Ca3NbSn2O9 [P-3m1, trigonal]; DFT-PBEsol (remark: doubtful: a missing or small moment may come from starting with too little spin, or none); calculated band gap 0.00 eV
YLu2F3Br6 [C2/m, monoclinic], +0.5% uniaxial deformation along [001]; rVV10 (remark: without LO-TO splitting); highest zone-center phonon frequency 508 cm⁻¹
HfNF [R-3m, rhombohedral]; DFT-PBEsol; elastic Debye temperature 378.1 K
LaCu2HgSi [I4mm]; PET-OMat-S (machine-learned potential); volume 19.5 Å³ per atom
Pt3Te5Se [R3, rhombohedral]; r²SCAN+D3(BJ); density of states within about 0.4 eV of the Fermi level 0.355 states/eV per atom; highest zone-centre vibration of the computed cell 178.8 cm⁻¹; energy of mixing from PtSe2 and PtTe2 in the P-3m1 structure 10.17 meV/atom
emplectite (CuBiS2), -1.6% uniaxial deformation along [001]; DFT-HSE06; calculated smallest direct gap 1.442 eV [experimental value: unstrained CuBiS2 (Pnma): band gap = 1.65 eV (approximate value)]
RhPt2Al3 [P4/mmm, tetragonal]; HSE12; volume 13.9 Å³ per atom
CaZnGa2Al [I-4m2, tetragonal]; DFT-HSE06; elastic constant C33 158.9 GPa; elastic constant C44 56.89 GPa; Poisson's ratio (Hill average) 0.176; longitudinal speed of sound in a polycrystal 5.370 km/s; transverse speed of sound in a polycrystal 3.368 km/s; elastic Debye temperature 409.9 K